Simulation summary

r²SCAN run on Cs3Ta(O2)4 (space group I-42m) finished: lattice thermal conductivity in its best direction at 300 K by the Boltzmann equation in r2SCAN = 0.74 W/(m K)
Boltzmann equation in r²SCAN+rVV10, with Hg's mass set to 112.4 run on HgIn₄As₄Se (space group R3m), temperature: 300, mass of: Hg, mass: 112.4 (remark: without scattering by electrons) finished: mean lattice thermal conductivity at 300 K by the Boltzmann equation in r2SCAN, with one element's mass changed = 3.12 W/(m K), lattice thermal conductivity in its best direction at 300 K by the Boltzmann equation in r2SCAN, with one element's mass changed = 3.88 W/(m K), lattice thermal conductivity in its worst direction at 300 K by the Boltzmann equation in r2SCAN, with one element's mass changed = 1.59 W/(m K), ratio of the best direction's lattice thermal conductivity to the worst's at 300 K by the Boltzmann equation in r2SCAN, with one element's mass changed = 2.44, mean lattice thermal conductivity with one isotope of each element at 300 K by the Boltzmann equation in r2SCAN, with one element's mass changed = 3.12 W/(m K), lattice thermal conductivity along a at 300 K by the Boltzmann equation in r2SCAN, with one element's mass changed = 3.88 W/(m K)